Computed values

formula	space group	case	method	remark	result	experimental value
CoCuAl	F-43m	Li at the Cu position (LiCu), 1/16 substitution	r²SCAN	-	electronic DOS in a window of about ±0.4 eV centered on the Fermi energy 0.543 states/eV per atom; spin polarization ratio near the Fermi energy -32.39 %; total spin magnetic moment of the cell 27.33 μ_B; maximum local spin moment 1.804 μ_B	-
Sr2Mg4SnGe3	P-4m2	neutral Mg vacancy (site 2 of 3), 30-atom cell, from the pure elements	PET-OMat-S (machine-learned potential)	-	ΔE<sub>f</sub> 1.8 eV	-
In<sub>2</sub>Ga<sub>5</sub>AlP<sub>8</sub>	P3m1	neutral missing Ga atom (VGa) (site 4 of 5), supercell size: 48 atoms	r²SCAN	doubtful	total spin magnetic moment of the cell 1 μ_B	-
TaRh<sub>7</sub>	Fm-3m	Fe at the Rh position (FeRh) (next to 12 Rh), 1/28 substitution	PBEsol	doubtful	total spin magnetic moment of the cell 1.663 μ_B	-
Sr<sub>2</sub>BeP<sub>2</sub> (1 0 0)	Cmc2<sub>1</sub>	slab thickness = 3.9 Å	PBEsol	-	electron affinity 2.7 eV	-
Mg<sub>7</sub>TiH<sub>16</sub>	Fm-3m	neutral Ti on the Mg site (TiMg) (site 2 of 2), supercell size: 24 atoms	r2SCAN+SOC	-	electronic DOS in a window of about ±0.4 eV centered on the Fermi energy 0.097 states/eV per atom; total spin magnetic moment of the cell 2.235 μ_B; maximum local spin moment 0.803 μ_B; magnitude of the largest atomic orbital magnetic moment 0.004 μ_B	-
WMoRh<sub>2</sub>Co<sub>4</sub>	Amm2	-	HSE06	-	electronic DOS in a window of about ±0.4 eV centered on the Fermi energy 0.412 states/eV per atom; spin polarization ratio near the Fermi energy -1.47 %; maximum local spin moment 1.662 μ_B	-
SnSi<sub>5</sub>C<sub>2</sub>Ge<sub>4</sub>	P1	neutral missing Si atom (VSi) (site 4 of 5), 24-atom cell, μ<sub>i</sub> = μ<sub>i</sub>(pure element)	LDA	doubtful: it includes the strain energy of another functional's geometry	ΔE<sub>f</sub> 0.2 eV	-
CsCl-type RhIn	Pm-3m	-	PBEsol	-	electronic DOS in a window of about ±0.4 eV centered on the Fermi energy 0.503 states/eV per atom	-
SnSe (tin selenide)	I4/m	Al at the Sn position (AlSn), 1/12 substitution	r²SCAN	-	calculated widest band gap in the vicinity of the Fermi level 1.113 eV; calculated occupied-unoccupied gap 0.000 eV	undoped SnSe (orthorhombic, Pnma): band gap 0.9 eV
Y<sub>6</sub>N<sub>5</sub>F (0 1 0)	C2/m	slab thickness = 15.5 Å	HSE12s	-	calculated E<sub>g</sub> 0.0 eV	-
LaCu5	F-43m	neutral H interstitial, 24-atom cell, La-rich	LDA	doubtful: it includes the strain energy of another functional's geometry	ΔE<sub>f</sub> -0.4 eV	-
AuAgS<sub>4</sub>	P2/c	neutral Ag on the Au site (AgAu), 24-atom cell, μ<sub>i</sub> = μ<sub>i</sub>(pure element)	r2SCAN-L	-	ΔE<sub>f</sub> 0.3 eV	-
Pt3Cu2	P-3m1	(10-10) surface, 4.7 Å film	PBEsol	-	electronic DOS in a window of about ±0.2 eV centered on the Fermi energy 1.052 states/eV per atom	-
Sc<sub>5</sub>Sn<sub>2</sub>Sb	I4/mcm	neutral H at an interstitial site (H<sub>i</sub>), supercell size: 32 atoms	PBEsol	-	electronic DOS in a window of about ±0.4 eV centered on the Fermi energy 1.098 states/eV per atom	-
La<sub>2</sub>ScTaO<sub>7</sub>	Imma	Sn at the Sc position (SnSc), 1/4 substitution	r2SCAN+rVV10	-	total spin magnetic moment of the cell 1 μ_B; maximum local spin moment 0.110 μ_B	-
ZrP<sub>2</sub>O<sub>6</sub>F<sub>2</sub>	-	2D form	r2SCAN+D3(BJ)-ATM	-	E<sub>vac</sub> − E<sub>VBM</sub> 8.3 eV	-
Zr<sub>2</sub>PdAl<sub>3</sub>	R-3m	Y at the Zr position (YZr), 1/8 substitution	optPBE-vdW	-	electronic DOS in a window of about ±0.4 eV centered on the Fermi energy 0.872 states/eV per atom	-
Cd<sub>3</sub>Hg<sub>3</sub>SeTe<sub>5</sub>	P3m1	-	LDA	-	calculated occupied-unoccupied gap 0.000 eV	-
InGa<sub>2</sub>AlP<sub>4</sub>	P3m1	Pb at the In position (PbIn), 1/4 substitution	r²SCAN	-	unit-cell parameter a 3.930 Å; unit-cell parameter c 13.10 Å; ⟨d<sub>NN</sub>⟩ (dopant site, 4-fold coordination) 2.640 Å; ΔV/V (per-atom volumes) 1.170 %	-
Ga<sub>3</sub>Al<sub>4</sub>As<sub>7</sub>	Cm	neutral missing Al atom (VAl) (site 1 of 4), supercell size: 28 atoms	SCAN+rVV10	doubtful: the moment doesn't fit the electron count, so bands are partly filled on this k-mesh	total spin magnetic moment of the cell 1.148 μ_B; maximum local spin moment 0.181 μ_B	-
Nb<sub>6</sub>RhAu	Pm-3	Cd at the Au position (CdAu), 1/4 substitution	PBEsol+DMFT	-	maximum PM-phase persistent d-shell moment 0.131 μ_B; largest equal-time local magnetic moment of any d shell 1.749 μ_B	-
ZnCd<sub>2</sub>HgTe<sub>4</sub>	P-42m	-	HSE06	-	calculated E<sub>g</sub> 1.2 eV	-
PtNi<sub>6</sub>Zn<sub>2</sub>	C2/m	-	vdW-DF	-	magnetic moment 0.2 μB/atom	-
La2GeMoO8	I-4	neutral Ge vacancy, 48-atom cell	AM05	-	total spin magnetic moment of the cell 3.998 μ_B; maximum local spin moment 0.613 μ_B	-
VMo<sub>4</sub> (0 1 0)	C2/m	slab thickness = 4.4 Å	HSEsol+SOC	-	electronic DOS in a window of about ±0.2 eV centered on the Fermi energy 0.815 states/eV per atom	-
Ta<sub>2</sub>Mn	I4/mmm	neutral missing Ta atom (VTa), supercell size: 27 atoms	r2SCAN+SOC	-	electronic DOS in a window of about ±0.4 eV centered on the Fermi energy 0.654 states/eV per atom	-
Ti<sub>2</sub>Cu<sub>3</sub>Si (10-10)	P6<sub>3</sub>/mmc	slab thickness = 4.2 Å	HSE06	doubtful: the result may have an error that comes from the set-up or the analysis	maximum local spin moment 1.396 μ_B	-
RbNaHg<sub>2</sub>Br<sub>6</sub>	R-3	-	MACE-MPA-0 (machine-learned potential)	-	formation energy per atom -1.1 eV per atom	-
BiVO<sub>4</sub> (bismuth vanadate)	Pnna	neutral missing O atom (Va<sub>O</sub>) (3-fold site), supercell size: 48 atoms	r²SCAN	-	calculated occupied-unoccupied gap 0.929 eV	-
LaY<sub>2</sub>Cu<sub>2</sub>Al<sub>7</sub>	C2/m	neutral missing Al atom (VAl) (7-fold site), supercell size: 36 atoms	r2SCAN+D3(BJ)	-	electronic DOS in a window of about ±0.4 eV centered on the Fermi energy 0.418 states/eV per atom	-
RhCu<sub>5</sub>Al<sub>6</sub> (0 1 0)	Cmmm	slab thickness = 12.6 Å	HSE06	doubtful: it includes the strain energy of another functional's geometry	surface energy σ 1.1 J/m2	-